Simulation summary

the AbA AbA-stacked bilayer of MoSSe (Se-Mo-S from the bottom) over MoSSe (S-Mo-Se from the bottom) (at +4% biaxial strain, sites lettered from the bottom, anions in capitals) was studied in LDA (remark: not checked against measurements), where its energy difference ΔE with respect to the AbA BcB stacking order equals 80.62 meV per unit cell and its perpendicular distance between facing atomic planes of neighbouring layers equals 3.802 angstrom.
Within LDA, a bilayer of H-WSeTe (Se-W-Te from the bottom) in AbA CaC stacking (sites lettered from the bottom, anions in capitals) (remark: not checked against measurements) is found to have an energy difference ΔE with respect to the AbA BcB stacking order of 10.64 meV per unit cell, a perpendicular distance between facing atomic planes of neighbouring layers of 3.248 angstrom, a Δφ (electrostatic potential in vacuum, above minus below) of 1292.8 mV, an interlayer shear mode of rigid layers of 14.4 cm⁻¹ and a layer-breathing phonon frequency with the layers treated as rigid of 24.0 cm⁻¹.
a bilayer of H-WSTe (Te-W-S from the bottom) on H-WSTe (S-W-Te from the bottom) in AbA AbA stacking (sites lettered from the bottom, anions in capitals) was studied in HSE06-D3(BJ) on r2SCAN+rVV10 geometries (remark: not checked against measurements; sensitive to the layer spacing, which this method didn't relax), where its energy difference ΔE with respect to the AbA BcB stacking order equals 142.64 meV per unit cell.